formula; symmetry; case; method; independent-particle refractive index n(λ → ∞) from the HSE06 band structure; HSE06 independent-particle birefringence in the long-wavelength limit; measured
MgGa2SnN4; Pmn21; wavelength: 248; HSE06 with independent particles, at long wavelengths; 2.21; 0.025; -
SnSc₂Te₄; C2/m, monoclinic; wavelength: 193; HSE06 with independent particles, at long wavelengths; 3.34; 0.087; -
lithium nitride hydride; I4₁/a, tetragonal; wavelength: 589; HSE06 with independent particles, at long wavelengths; 2.03; 0.106; -
InGeSe; R3̄m, rhombohedral; wavelength: 850; HSE06 with independent particles, at long wavelengths; 2.98; 0.103; -
TiBi₂O₅; Cmc2₁, orthorhombic; wavelength: 589; HSE06 with independent particles, at long wavelengths; 2.15; 0.014; -
Ba₃SeO₆; C2/m, monoclinic; wavelength: 193; HSE06 with independent particles, at long wavelengths; 1.91; 0.011; -
bismuth oxide; Pccn, orthorhombic; wavelength: 589; HSE06 with independent particles, at long wavelengths; 2.11; 0.104; Bi2O3 (P21/c): refractive index = 2.45 (at 589 nm)
Na2MnO3; C2/m; wavelength: 214; HSE06 with independent particles, at long wavelengths; 2.06; 0.173; -
hexaindium heptasulfide; P2₁/m, monoclinic; wavelength: 2000; HSE06 with independent particles, at long wavelengths; 2.844; 0.068; -
CaO₃; Aea2, orthorhombic; wavelength: 589; HSE06 with independent particles, at long wavelengths; 1.66; 0.051; -
thortveitite-type indium disilicate; -; wavelength: 589; HSE06 with independent particles, at long wavelengths; 1.72; 0.059; -
AlYN₂; Pna2₁, orthorhombic; wavelength: 589; HSE06 with independent particles, at long wavelengths; 2.20; 0.044; -
ordered Ba₀.₅Sr₀.₅TiO₃; P4/mmm, tetragonal; wavelength: 589; HSE06 with independent particles, at long wavelengths; 2.20; 0.002; Ba0.5Sr0.5TiO3 (alloy, Pm-3m): refractive index = 2.45 (film, at 470 nm, 298 K)